Computed values

A surface Al atom (bonded to 3 O, and to F of the adsorbate; 0.4 Å above the adsorbate-free surface's top heavy atom) beside reacted SF4 (split into F3S (on O) and F (on Al)) on pristine (0001) facet of α-phase Al<sub>2</sub>O<sub>3</sub> (adsorption density 0.73 nm⁻²) was studied in HSE06 ΔSCF on r2SCAN+rVV10 geometries (remark: its lab check passed, but had no case like this; its calibration, in a metal, may not carry over; other products may be lower), where its core-level Al 2p3/2 binding energy (from the vacuum level of the adsorbate-free surface, calibrated to one measured line) equals 77.97 eV.

A surface Al atom (bonded to 3 N and F; 1.8 Å below the adsorbate-free surface's top heavy atom) beside intact adsorbed TiCl4 on F-covered AlN(0001) (3 F per 4 topmost Al) (adsorption density 1.00 nm⁻²) was studied in r2SCAN ΔSCF on r2SCAN+rVV10 geometries (remark: its lab check passed, but had no case like this; the slab has an unscreened polarization field; the slab's own field lowers the top's lines by roughly 0.55 eV against the substrate's; its calibration, in a metal, may not carry over; a bond of the surface opens), where its core-level Al 2p3/2 binding energy (from the vacuum level of the adsorbate-free surface, calibrated to one measured line) equals 80.91 eV.

Within r2SCAN ΔSCF on r2SCAN+rVV10 geometries, an Al atom (bonded to C and 2 Cl, and to O of the surface) of intact adsorbed AlMeCl2 on 0.25 ML O(fcc)/Ir(111)-(2×2) (adsorption density 0.98 nm⁻²) (remark: its lab check passed, but had no case like this; its calibration, in a metal, may not carry over; at best metastable, as a reacted form is lower) is found to have a core-level Al 2p3/2 binding energy (from the Fermi level, calibrated to one measured line) of 73.38 eV.

An Al atom (in C3H7AlO; bonded to O, and to 3 O of the surface) of the adsorbed product of the step O-H* + O-AlMe(OiPr)* → (O)2Al(OiPr)* + CH4 (earlier: AlMe2(OiPr) monomer binds at O-H and loses Me as CH4) on a-Ta<sub>2</sub>O<sub>5</sub> (4.7 OH/nm²) (adsorption density 0.79 nm⁻²) was studied in r2SCAN ΔSCF on r2SCAN+rVV10 geometries (remark: its lab check passed, but had no case like this; one small patch, and a learned potential made the glass; the surface is metastable, as it has a lower form; its calibration, in a metal, may not carry over; the product may have lower forms), where its core-level Al 2p3/2 binding energy (from the vacuum level of the adsorbate-free surface, calibrated to one measured line) equals 79.39 eV.

Within RPBE ΔSCF on r2SCAN+rVV10 geometries, a surface Al atom (bonded to 9 Al, and to Si of the adsorbate; 0.1 Å above the adsorbate-free surface's top heavy atom) beside the adsorbed product of the step SiCl4 → SiCl3* + Cl* on clean Al(111) surface (adsorption density 0.91 nm⁻²) (remark: its lab check passed, but had no case like this; the product may have lower forms) is found to have a core-level Al 2p3/2 binding energy (from the Fermi level, calibrated to one measured line) of 72.59 eV and a core-level Al 2p3/2 binding-energy shift (relative to the substrate's own line) of -0.05 eV.

An Al atom (bonded to 3 Cl, and to N of the surface) of intact adsorbed AlCl3 on amorphous Si3N4 with 4.3 F and 4.3 NH per nm² (coverage 0.86 per nm²) was studied in HSE06 ΔSCF on r2SCAN+rVV10 geometries (remark: its lab check passed, but had no case like this; one small patch, and a learned potential made the glass; the surface is metastable, as it has a lower form; its calibration, in a metal, may not carry over), where its core-level Al 2p3/2 binding energy (from the vacuum level of the adsorbate-free surface, calibrated to one measured line) equals 79.56 eV.